amorphous HfO2 with 6.7 OH/nm², reaction Ge2H6 → GeH3* + GeH3*, 1.19 nm² cell by ωB97M-V//r²SCAN+rVV10 (remark: r2SCAN+rVV10 missed its lab check on barriers; a lower path may exist; one patch of a glass that a learned potential made) => energy barrier with respect to the adsorbed state 1.11 eV, transition-state energy relative to the separated reactants 0.43 eV
bare (100) face of copper, reaction Ru(EtCp)2 → Ru(EtCp)* + EtCp* (Ru(EtCp)2 = bis(ethylcyclopentadienyl)ruthenium), 1.01 nm² cell by r²SCAN+rVV10 (remark: this method missed its lab check on barriers; crowded by its periodic images) => energy barrier with respect to the adsorbed state 1.82 eV
bare Ru(0001), reaction 2 SiC4H11O3* → SiC4H12O3* + C4H9 + SiHO3* at a full inhibitor layer of butyltrihydroxysilane (bound by Si(nBu)(OH)3 → SiC4H11O3* + ½ H2; 5.1 per nm²), 1.57 nm² cell by RPBE//r²SCAN+rVV10 (remark: r2SCAN+rVV10 missed its lab check on layers' densities and losses) => activation energy barrier 2.45 eV
TiN(111) with a full layer of O in the places of the next N, and H on one O in three, carrying the product of O-H* + MoOF4 → O-MoOF3* + HF, reaction MoOF3* + H2 → MoHF3(OH)*, 0.93 nm² cell by r²SCAN+rVV10 (remark: not checked against measurements) => energy barrier with respect to the adsorbed state 1.64 eV, transition-state energy relative to the separated reactants 1.54 eV, reaction energy to the adsorbed products relative to the separated reactants (annealed surface) 0.50 eV